Task: estimate the PBEsol on r2SCAN+rVV10 geometries result for TiO2 in its anatase form ((100) film at +1% biaxial strain, space group Imma, the ideal anatase cell's axes) (remark: this method missed its lab check).
Answer: ε∞,aa 6.97, ε∞ along b 6.76 and high-frequency dielectric constant along c 6.29

Task: estimate the LAK result for monoclinic Nb7P4 [C2/m, no. 12] (r²SCAN geometry, b < c < a setting).
Answer: Fermi velocity averaged over the Fermi surface 3.16 ×10⁵ m/s

Q: What does r2SCAN-D4//ωB97X-D3(BJ) give for the gas-phase dissociative electron attachment e⁻ + Si(OtBu)2 → Si(OtBu) + OtBu⁻ (remark: not checked against measurements)?
A: The thermodynamic threshold energy at 0 K is 2.84 eV.

Task: estimate the r2SCAN+rVV10 result for SiCl4 adsorbed on bare InAs(110) (coverage 0.64 per nm², intact) (remark: this method missed its lab check; at best metastable, as a reacted form is lower in r2SCAN+rVV10).
Answer: Ead (negative values indicate attraction to the surface) -0.49 eV

Q: What does optB88-vdW//rev-vdW-DF2 give for the surface step TiBr4* + AlCl2* → AlBrCl2* + TiBr3* on the aluminum-terminated (110) face of Al3Ti (remark: this method puts whole depositions too far uphill; the program warned about an electronic state)?
A: The reaction energy relative to isolated adsorbed species, without coadsorbate interactions is 0.03 eV.

Q: What does r2SCAN meta-GGA give for the 28 In atoms in amorphous indium gallium zinc oxide with an atomic ratio of In:Ga:Zn = 2:2:1 (sample 6, generated by quenching, no defect introduced) (remark: such values missed their lab check, which had only other elements; a learned potential made the glass)?
A: The avg. ¹¹⁵In QCC magnitude (C_Q, all sites) is 218 MHz, the mean absolute ¹¹⁵In C_Q of the 18 InO5 sites is 211 MHz and the mean absolute ¹¹⁵In C_Q of the 9 InO6 sites is 232 MHz.

Q: What does r2SCAN meta-GGA give for an O atom (bonded to 3 Ga; 3.65 Å from the defect) at an O vacancy (charge 0; the missing O was bonded to 3 Ga; nearest metals Ga at 1.4 Å, Ga at 1.5 Å, Ga at 2.3 Å, Ga at 3.2 Å and Ga at 3.6 Å) in amorphous Ga2O3 (a-Ga2O3) (remark: such values missed their lab check; a learned potential made the glass)?
A: The ¹⁷O quadrupolar coupling constant C_Q is 5.56 MHz and the EFG asymmetry parameter η is 0.71.

Task: estimate the RPBE at r2SCAN's lattice result for a defect pair of N replacing O and N replacing O in cuprite Cu2O (charge -1, D2d symmetry, local vibrational mode: the 2nd highest of 3, 2-fold degenerate) (remark: its lab check passed, but had no case like this).
Answer: harmonic frequency ω 702 cm⁻¹

Q: What does r2SCAN+rVV10+SOC give for O on Cl's site in free-standing monolayer BiOCl (remark: the same atoms are lower as another defect; such values missed their lab check)?
A: The (2+/+) thermodynamic transition level above the valence band edge is 0.17 eV, the (2+/+) thermodynamic transition level below the conduction band edge is 2.68 eV, the vacuum-aligned ε(+2/+1) is -7.57 eV, the (+/0) thermodynamic transition level above the valence band edge is 0.29 eV, the (+/0) thermodynamic transition level below the conduction band edge is 2.56 eV and the vacuum-aligned ε(+1/0) is -7.45 eV.

Task: estimate the optB88-vdW//rev-vdW-DF2 result for Al(CH3)2Cl* dissociation into Al(CH3)Cl* and CH3* on the Al/Ni-terminated NiAl(110) surface (remark: this method puts whole depositions too far uphill).
Answer: reaction energy relative to isolated adsorbed species, without coadsorbate interactions 0.18 eV

Task: estimate the HISS result for an O vacancy in ferroelectric orthorhombic HfO2 (O site surrounded by 4 Hf atoms averaging 2.18 Å away, m_tot(q = 0) = 0 μB, m_tot(q = -1) = 1 μB) (remark: such values missed their lab check).
Answer: vertical luminescence energy for conduction-band electron capture, initial defect charge 0 0.06 eV, vertical optical ionization energy, electron to the conduction band, initial charge state -1 1.84 eV, vertical emission energy for radiative hole capture at charge state -1 5.13 eV and vertical excitation energy from the VBM to the defect level, initial charge state 0 6.91 eV

Task: estimate the rev-vdW-DF2//r2SCAN+rVV10 result for the reaction S(g) → S(surface) on Cu(111) slab, initially bare, with S surface coverage of 9.1 atoms per square nanometre (cell area 0.66 nm²) (remark: r2SCAN+rVV10 missed its lab check; a rebuilt layer, which a real surface needn't reach).
Answer: mean energy change of the reaction on going from zero to this coverage -4.11 eV

Task: estimate the r2SCAN meta-GGA result for an In atom (bonded to 6 O at 2.11 to 2.32 Å) in a-InGaZnO4 (low density, 5.53 g/cc) (sample 1, generated by quenching, no defect introduced) (remark: such values missed their lab check, which had only other elements; a learned potential made the glass).
Answer: QCC C_Q for In-115 -158 MHz and EFG asymmetry parameter η 0.35

Q: What does r2SCAN + a Boltzmann size-effect model give for RhSi [Pnma] ((110) top surface, current in that plane and perpendicular to [1-10], single crystal with fully diffuse surfaces) (remark: not checked against measurements; its bulk resistivity comes from a calculation that missed its lab check)?
A: The resistivity of a 5 nm wide square wire at 295 K is 120 μΩ·cm, the resistivity of a 10 nm wide square wire at 295 K is 93.9 μΩ·cm and the resistivity of a 20 nm wide square wire at 295 K is 80.9 μΩ·cm.

Q: What does LAK on r2SCAN geometries give for an O atom (bonded to 1 In, 1 Ga and 2 Zn at 1.90 to 2.19 Å) in amorphous indium gallium zinc oxide with an atomic ratio of In:Ga:Zn = 2:1:3 (sample 2, generated by quenching, no defect introduced) (remark: such values missed their lab check; a learned potential made the glass)?
A: The ¹⁷O quadrupolar coupling constant C_Q is -2.93 MHz.

Q: What does HSE06 hybrid DFT give for Hf replacing Mg in MgO (remark: spin-orbit coupling matters here, and is left out; less sure for a partly filled d or f shell; the host's gap may be too narrow)?
A: The (2+/+) thermodynamic transition level above the valence band edge is 5.53 eV, the (2+/+) thermodynamic transition level below the conduction band edge is 1.01 eV, the (+/0) thermodynamic transition level above the valence band edge is 6.35 eV and the (+/0) thermodynamic transition level below the conduction band edge is 0.19 eV.